DFT results

free-standing HfO2 slab (parent phase: polar orthorhombic Pca21, orientation: (111), cation layers: 5), polar direction [001], N substituting for lattice O (positive face) and adsorbed H⁺ (negative face), each at 1 per 45 Å² cell by r2SCAN+rVV10 (remark: not checked against measurements) → separation of cation layers 1 and 2 (layer 1 at the face with positive polarization charge) 2.898 angstrom, separation of cation layers 2 and 3 (layer 1 at the face with positive polarization charge) 2.946 angstrom, separation of cation layers 3 and 4 (layer 1 at the face with positive polarization charge) 2.942 angstrom, separation of cation layers 4 and 5 (layer 1 at the face with positive polarization charge) 2.926 angstrom
unsupported 2-cation-layer slab model of the rutile (P42/mnm) TiO2 (101) surface, bare surfaces by r2SCAN+rVV10 (remark: not checked against measurements) → distance between cation planes 1 and 2, counting inward from the surface (average of top and bottom faces) 2.246 angstrom
a free-standing (112) film of 8 cation layers cut from tetragonal (P42/nmc) Hf0.5Zr0.5O2, indexed on a 3.6 × 3.6 × 5.2 Å cell, Hf and Zr in alternate planes, with 1 H2O taken up on each face per 37 Å² cell by r2SCAN+rVV10 (remark: not checked against measurements; it may have no barrier to the lower form; sensitive to the arrangement of H; only metastable) → vertical distance from cation layer 1 to cation layer 2, counted from the face where the vacuum level is higher 1.660 angstrom, vertical distance from cation layer 2 to cation layer 3, counted from the face where the vacuum level is higher 1.879 angstrom, vertical distance from cation layer 3 to cation layer 4, counted from the face where the vacuum level is higher 1.819 angstrom, vertical distance from cation layer 4 to cation layer 5, counted from the face where the vacuum level is higher 1.790 angstrom, vertical distance from cation layer 5 to cation layer 6, counted from the face where the vacuum level is higher 1.819 angstrom, vertical distance from cation layer 6 to cation layer 7, counted from the face where the vacuum level is higher 1.862 angstrom
a free-standing (011) film of 8 cation layers cut from monoclinic (P21/c) ZrO2, with 1 HCl taken up on each face per 38 Å² cell by r2SCAN+rVV10 (remark: not checked against measurements) → distance between cation planes 1 and 2, counting inward from the surface (average of top and bottom faces) 1.427 angstrom, distance between cation planes 2 and 3, counting inward from the surface (average of top and bottom faces) 2.204 angstrom, distance between cation planes 3 and 4, counting inward from the surface (average of top and bottom faces) 1.537 angstrom, distance between cation planes 4 and 5, counting inward from the surface (average of top and bottom faces) 2.164 angstrom
isolated slab of 6 cation layers cut parallel to the (-201) plane of β-Ga2O3 (space group C2/m), indexed on a 12.2 × 3.0 × 5.8 Å cell, 2×1 cell, with 2 × (O replaced by NH) on each face per 45 Å² cell by r2SCAN+rVV10 (remark: not checked against measurements) → distance between cation planes 1 and 2, counting inward from the surface (average of top and bottom faces) 1.365 angstrom, distance between cation planes 2 and 3, counting inward from the surface (average of top and bottom faces) 3.026 angstrom, distance between cation planes 3 and 4, counting inward from the surface (average of top and bottom faces) 1.834 angstrom
isolated GaN(11-20) slab of 10 cation planes built from the P6_3mc wurtzite phase, each surface carrying 1 added H2O per 29 Å² by r2SCAN+rVV10 (remark: not checked against measurements) → distance between cation planes 1 and 2, counting inward from the surface (average of top and bottom faces) 1.493 angstrom, distance between cation planes 2 and 3, counting inward from the surface (average of top and bottom faces) 1.621 angstrom, distance between cation planes 3 and 4, counting inward from the surface (average of top and bottom faces) 1.580 angstrom, distance between cation planes 4 and 5, counting inward from the surface (average of top and bottom faces) 1.595 angstrom, distance between cation planes 5 and 6, counting inward from the surface (average of top and bottom faces) 1.588 angstrom
free-standing α-Al2O3 in the corundum structure (R-3c, (0001) slab, thickness = 8 cation layers), indexed with a = 4.8 Å, b = 4.8 Å, c = 13.0 Å, coverage of 1 HF per 20 Å² on each surface by r2SCAN+rVV10 (remark: not checked against measurements) → distance between cation planes 1 and 2, counting inward from the surface (average of top and bottom faces) 1.986 angstrom, distance between cation planes 2 and 3, counting inward from the surface (average of top and bottom faces) 2.212 angstrom, distance between cation planes 3 and 4, counting inward from the surface (average of top and bottom faces) 2.157 angstrom, distance between cation planes 4 and 5, counting inward from the surface (average of top and bottom faces) 2.156 angstrom